At the RPBE//r2SCAN+rVV10 level, the reaction O-SiMe3* + SiH2Cl2 → O-SiH2Cl* + SiMe3Cl (inhibitor's displacement; following O-H* + SiMe3(NMe2) → O-SiMe3* + HNMe2; the grafted Si is bonded to one O of the surface) on α-cristobalite SiO2(101) with 4.9 single silanols per nm² (1.63 nm² cell) (remark: not checked against measurements; other bonds change too) shows a reaction energy ΔE, separated reactants → separated products of 0.05 eV, an E(adsorbed products) − E(separated reactants), before desorption of 0.32 eV and an energy of desorption of the gaseous product of -0.27 eV. At the r2SCAN+rVV10 level, a Si atom (in C3H9Si; bonded to 3 C, and to N of the surface) of the adsorbed product of the step SiMe3(NMe2) → SiMe3* + NMe2* on bare β-Si3N4(0001) (coverage 0.67 per nm²) (remark: the surface is metastable, as it has a lower form; the product may have lower forms) shows a d_min(Si–C) of 1.86 Å, a longest Si-C bond distance of 1.92 Å, a length of the Si-N bond to the substrate of 1.79 Å and a height above the topmost non-hydrogen atom of the adsorbate-free surface of 1.4 Å. According to DFT-PBEsol, cobalt metal [P6_3/mmc] (constant hydrostatic P = 4 GPa, tension ∥ [2-1-10], other σij relaxed, σ and ε referenced to the state under P alone) has a frequency of the softest non-translational phonon mode in a small supercell under 7.5% tensile strain (negative values denote imaginary modes) of 3.36 THz. At the RPBE//r2SCAN+rVV10 level, initially bare AlN(10-10), after adsorbing 4.3 HBr per nm² (0.93 nm² cell) shows a vacuum level shift relative to the unmodified surface, referenced to the electrostatic potential deep in the slab of 1.53 eV. At the DFT-r2SCAN level, an In atom (with a share of the trapped electrons; neighbours O at 2.10, 2.24, 2.26 and 2.38 Å; nearest metal In at 2.95 Å; 2.73 Å from the defect) at an O vacancy holding one H (charge -1; as H on metal; the missing O was bonded to 2 In and 1 Ga; nearest metals Ga at 1.6 Å, In at 2.1 Å, In at 2.7 Å, Ga at 3.5 Å and Ga at 3.6 Å) in melt-quenched amorphous InGaZnO4 (quench rate 270 K/ps) (remark: such values missed their lab check, which had only other elements; a learned potential made the glass; it may ionize in a larger cell; metals trap two of the electrons, and in HSE06 such forms are almost never as stable as charge +1) shows a C_Q(¹¹⁵In) of -179 MHz and an asymmetry parameter η of the electric field gradient tensor of 0.56. According to LAK on r2SCAN geometries, an O atom (bonded to 4 In; 3.56 Å from the defect) at interstitial H (charge +1; as a hydroxyl; nearest metals In at 2.5 Å, In at 2.6 Å, In at 2.8 Å, In at 2.9 Å and In at 2.9 Å) in amorphous indium-gallium oxide (3:1 In:Ga) (remark: such values missed their lab check; a learned potential made the glass) has a NQCC C_Q for ¹⁷O of -2.52 MHz. According to PBEsol ΔSCF on HSE06 geometries, an O atom (bonded to 3 Si at 1.82 to 1.83 Å; 5.0 Å from the defect's centre; 3.3 Å into the amorphous SiO2 from the interface) at an O vacancy (charge +2; 0.5 Å into the monoclinic HfO2 from the interface) in a stack of monoclinic HfO2(001) on amorphous SiO2 (remark: atoms' shifts narrowly missed their lab check; one small model of the interface; atoms move off their sites; includes this model's interface dipole; not converged with the cell's size) has an O 1s core-level shift relative to the mean binding energy inside the defect-free monoclinic HfO2 of 4.23 eV and an initial-state binding-energy shift ΔE_init of O 1s w.r.t. the interior average of pristine monoclinic-phase HfO2 of 3.31 eV. According to harmonic transition-state theory on RPBE//rev-vdW-DF2, on Ru(10-15), the step Ru(cyclo-CH2CHCHCHCHCH)(CO)3(a) → Ru(CO)3(a) + cyclo-CH2CHCHCHCHCH(a) has a log10 of the forward rate constant in s⁻¹ at 200 °C of 10.8, a log10 of the forward rate constant in s⁻¹ at 300 °C of 11.2, a log10 of the forward rate constant in s⁻¹ at 400 °C of 11.5 and a base-10 logarithm of the per-site reverse rate constant in s⁻¹ at 300 °C and unit coverages of -2.3. According to rev-vdW-DF2//r2SCAN+rVV10, the reaction HfI4 → HfI3* + I* on a-Al2O3 with an OH site density of 7.2 sites/nm² (1.11 nm² supercell) (remark: not checked against measurements; one patch of a glass that a learned potential made; other bonds change too; the slab has a lower form) has a ΔE_rxn (separated reactants → adsorbed products) of -1.78 eV. At the PBE0-D3(BJ)/SMD//B3LYP-D4 level, HF-mediated Si–O bond hydrolysis in Si(OH)3–OSiH3 (SiO2 cluster model) in water (associative attack at 1 molar etchant, with 3 more water molecules included explicitly) (remark: this method missed its lab check; in ωB97M-V/SMD it lies below a neighboring minimum, so is no barrier from that side) shows a Gibbs free energy change from the isolated reactants to the second transition state (hydrogen transfer) at 25 °C of 76.4 kJ/mol, a G(TS3, H transfer) − G(isolated reactants) at 25 °C of 80.2 kJ/mol and a Gibbs free energy of the fourth transition state (Si-O bond cleavage) relative to the separated reactants at 25 °C of 82.1 kJ/mol. According to ωB97X-D3(BJ), the formation of OsO3(SiH3)(OH) from OsO4 and SiH4 via gas-phase addition (remark: a species has a lower, rearranged form) has a reaction entropy change ΔS at 298 K and a pressure of 1 bar of -121.2 J/(mol K) and a ΔZPE of reaction of 14.7 kJ/mol. According to one-shot HSE06 on r2SCAN+rVV10 orbitals and geometries, an unsupported 6-cation-layer (001) slab cleaved from ferroelectric o-ZrO2 (Pca21) (polar axis c, with 1 × (O added as a peroxide) on each face per 27 Å² cell, faces named by its polarization as cut) (remark: not checked against measurements; the film left that phase as it relaxed, and what it became depends on the search; the k-mesh can miss a band edge) has an ionisation potential at the positive polar surface of 7.64 eV, an E_vac − E_VBM at the negative polar surface of 7.76 eV, a depth of the conduction band minimum below the vacuum level of the positive polar face of 2.75 eV, an electron affinity of the negative polar surface of 2.87 eV and a calculated VBM–CBM gap (counting any surface states) of 4.89 eV. At the DFT-r2SCAN level, migration of the Si(Hf)–Vac(Hf) pair in hafnium dioxide [Pca2_1] (path: the lowest for long-range travel along one line, charge -4) (remark: not checked against measurements) shows a diffusion energy barrier of 3.53 eV. At the r2SCAN+rVV10 with PBEsol's Born charges and ε∞ level, perovskite SrTiO3 with 1 Sc for Ti and 1 Ta for Ti in 8 formula units (lowest arrangement found, stress-free, space group P1, pseudocubic axes a ≤ b ≤ c, single domain at 0 K and fixed strain) (remark: this method missed its lab check; a very soft mode makes the permittivity uncertain along one axis; functionals give different space groups; the cell is polar, so this may be a frozen ferroelectric's response; omits the quantum motion that keeps real SrTiO3 non-polar) shows a minimum principal static relative permittivity of 71.0, a middle eigenvalue of ε_static of 183 and a maximum principal static relative permittivity of 249. At the rev-vdW-DF2 level, dicobalt hexacarbonyl tert-butylacetylene adsorbed on bare Rh(111) (coverage 1.01 per nm², reacted: split into Co2C10H10O4 (on Rh) and 2 × CO (on Rh), 1 C-H and 2 Co-C bonds opened and 1 Co-H bond formed) (remark: the same calculation in r2SCAN+rVV10 missed its lab check; other products may be lower) shows a reactive adsorption energy from the gas (negative if exothermic) of -6.67 eV. At the DFT-PBEsol level, random vacancies on the Ti sublattice of pentatitanium trisilicide [P6_3/mcm] (Ti-site fraction 10%, overall site fraction 6.2/100) shows a density of states at the Fermi level of 0.64 states/(eV atom).